{"compound": "In2Ga2AsP3", "space_group": "P3m1, trigonal", "system": "constrained to the In2Al2AsP3 lattice", "method": "PET-OMAD-S (machine-learned potential)", "lowest optical phonon at the zone centre (negative if imaginary) [cm⁻¹]": 38.75}
{"compound": "intermetallic TiIr2In", "space_group": "P4/mmm, tetragonal", "system": "constrained to the ScIr2In lattice", "method": "HISS+SOC", "theoretical band gap [eV]": 0.00}
{"compound": "zinc cyanamide", "space_group": "R-3m, rhombohedral", "method": "vdW-DF-cx", "shear modulus (Hill average) [GPa]": 27.47, "Young's modulus (Hill average) [GPa]": 76.84, "elastic constant C11 [GPa]": 168.8, "elastic constant C12 [GPa]": 68.94, "elastic constant C13 [GPa]": 87.09}
{"compound": "sodium iridium sulfide NaIrS2", "space_group": "P63/mmc, hexagonal", "method": "PET-OMAD-S (machine-learned potential)", "elastic constant C44 [GPa]": 15.13, "Poisson's ratio (Hill average)": 0.315}